First-principles data

Q: What does HSE06 hybrid DFT give for InAl4BP6 (P3m1) (on the lattice of InAl4BAs6)?
A: The calculated VBM–CBM gap is 0.87 eV.

Task: estimate the DFT (PBEsol) result for WMnIrRh (I-4m2) (remark: not the ground state).
Answer: compression modulus 280 GPa

Task: estimate the HSE06 hybrid DFT result for Pb4Sb2O (I4/mmm).
Answer: heat of formation -0.19 eV atom⁻¹

Task: estimate the r2SCAN meta-GGA result for AlB2 (P6/mmm) (-1% uniaxial strain along [0001]).
Answer: mean atomic volume 8.3 Å3/atom